Calculated properties

formula  symmetry  system  method  remark  result
CO$_2$ adsorbed on the clean Al(111) surface  -  coverage 0.91 per nm², reacted: split into O (on Al) and CO (on Al), 1 C-O bond opened  r2SCAN+rVV10  this method missed its lab check; other products may be lower  reactive adsorption energy from the gas (negative if exothermic) -1.89 eV
a-InZnO (In:Zn = 1:5)  -  O atom (neighbours Zn at 1.93 Å (which has 4 O), Zn at 1.97 Å (4 O), Zn at 2.03 Å (4 O), In at 2.14 Å (5 O); 2.63 Å from the defect) at interstitial H (charge -1; as H on metal; nearest metals In at 1.8 Å, Zn at 1.8 Å, Zn at 2.8 Å, Zn at 2.9 Å and Zn at 3.0 Å)  HSE06 on r2SCAN geometries  such values missed their lab check; a learned potential made the glass; usually not the lowest form at this charge; the sign means little, as η is near 1  quadrupole coupling C_Q of ¹⁷O -1.51 MHz; field-gradient asymmetry η 0.91
HfO2  Pca21  Zr on Hf's site next to interstitial H, charge +1, C1 symmetry, local vibrational mode: the 2nd highest of 3, a bend or wag of H across its bond to O  r2SCAN  -  share of the mode's kinetic energy (on the defect's H) 0.91; share of the mode's kinetic energy (on an O 0.97 Å from the defect's H) 0.05
wurtzite zinc oxide  -  Cu substituting for Zn complexed with Mg substituting for Zn, charge 0, spin 1/2, about C1 symmetry, nucleus: Mg with 4 O at 1.95 to 1.97 Å, part of the defect, 3.24 Å from the atom with the most spin  DD-PBE0 on HSE06 geometries  -  quadrupole coupling eQVzz/h of ²⁵Mg 1.09 MHz; net spin on the atom (in its Voronoi cell) -0.001 electrons
amorphous Ga-Zn oxide (Ga:Zn = 5:1)  -  O atom (bonded to 1 Ga and 2 Zn; to 2 Ga and 2 Zn without the defect; 3.31 Å from the defect) at interstitial H (charge -1; as a hydroxyl; nearest metals Zn at 2.5 Å, Ga at 2.5 Å, Ga at 2.6 Å, Ga at 2.6 Å and Ga at 2.8 Å)  LAK on r2SCAN geometries  such values missed their lab check; a learned potential made the glass; metals trap two of the electrons  quadrupole coupling C_Q of ¹⁷O -3.20 MHz
the reaction Ni(iPr-amd)2* → Ni(CH3CH(CH3)NC(CH2)NCH(CH3)CH3)(iPr-amd)* + H* on Ni/Si-terminated NiSi(111) precovered with 3.9 Cl per nm²  -  1.54 nm² cell, iPr-amd: N,N'-diisopropylacetamidinate  optB88-vdW//rev-vdW-DF2  the same calculation in rev-vdW-DF2 missed its lab check on clean surfaces' barriers; the saddle has no imaginary mode on a rigid slab; the surface itself rearranges; the layer rearranges into a higher form than its reference, and a lower one may exist; the search may have missed a lower arrangement of the layer; the clean surface was searched harder than the layer; it binds differently on the clean surface  energy of the transition state less that on the clean surface, both relative to the gas 1.46 eV
amorphous In-Ga oxide (In:Ga = 1:5)  -  O atom (neighbours Ga at 1.96 Å (which has 4 O), Ga at 1.97 Å (4 O), In at 2.18 Å (5 O), In at 2.38 Å (6 O); 2.25 Å from the defect) at an O vacancy (charge +2; the missing O was bonded to 1 In and 2 Ga; nearest metals Ga at 2.1 Å, In at 2.3 Å, Ga at 3.1 Å, Ga at 3.5 Å and In at 3.6 Å)  HSE06 on r2SCAN geometries  such values missed their lab check; a learned potential made the glass  quadrupole coupling C_Q of ¹⁷O 3.72 MHz; field-gradient asymmetry η 0.63
freestanding (100)-oriented Hf$_{0.5}$Zr$_{0.5}$O$_2$ thin film 6 cation layers thick, cut from the ferroelectric orthorhombic Pca2_1 phase  -  spontaneous polarization along c, Hf and Zr on alternating atomic planes, substitutional NH on O sites at 1 per 26 Å² of each surface  r2SCAN+rVV10  not checked against measurements; the bare film is only metastable  energy change from the bare film (per O replaced by NH, taking up NH3 and giving off H2O, negative if favorable) 1.053 eV
Co in place of Sc at the Al$_3$Sc(111) / TaN(0001) (WC-type, N-terminated) coincidence interface  -  A = 0.87 nm² per solute, coincidence lattice of 1:4 surface meshes, azimuthal rotation 0°, TaN strained by -1.6% and -1.6%  RPBE  not checked against measurements; an idealized interface, with no sites tried inside the TaN; the solute relaxes over 1 Å off that site  segregation energy from a substitutional site in bulk Al3Sc (negative if bound) (most stable site) -0.90 eV
Co deposition on an Co(0001) substrate by thermal ALD with sequential exposures to Co(CO)$_3$(NO) and then HCOOH  -  doses: 10 Pa for 2 s then 100 Pa for 10 s, with 5 s purges  a mean-field microkinetic model on r2SCAN+rVV10//rev-vdW-DF2 (worse than guessing on published processes)  this model missed its lab check; the model has no sink for the precursor's carbon, so any that stays limits growth; unlimited, CVD-like growth from an endless supply of gas, with solid CoN (which is unstable to its elements at 300 °C, and so stands for an impure film) favoured  net Co growth per cycle (200 °C) 46 atoms/nm²
amorphous In-Ga-Zn oxide (In:Ga:Zn = 1:4:1)  -  O atom (bonded to 2 In, 1 Ga and 1 Zn; 3.67 Å from the defect) at interstitial H (charge -1; as a hydroxyl; nearest metals Zn at 2.7 Å, In at 2.7 Å, In at 3.1 Å, Zn at 3.2 Å and Ga at 3.3 Å)  r2SCAN  not checked against measurements; a learned potential made the glass; metals trap two of the electrons, and in HSE06 such forms are almost never as stable as charge +1; without the cell's charged background, about 0.2 eV higher per unit of positive charge; with the core hole its sign may differ  initial-state O 1s binding-energy shift (relative to its element's mean in the defect-free film) 0.22 eV; initial-state O 1s binding-energy shift (relative to the same atom without the defect) 0.11 eV
rutile tin dioxide  P4$_2$/mnm, tetragonal  Co substituting for Sn, charge -1, spin 2, about D2h symmetry, nucleus: O with 1 Co at 2.01 Å and 2 Sn at 2.05 Å, 2.01 Å from the atom with the most spin, mean of 2 alike  DD-PBE0 on HSE06 geometries  -  isotropic ¹⁷O hyperfine coupling a -18.4 MHz; axial ¹⁷O hyperfine coupling b (A∥ = a + 2b) -3.33 MHz; quadrupole coupling eQVzz/h of ¹⁷O 6.34 MHz; net spin on the atom (in its Voronoi cell) 0.122 electrons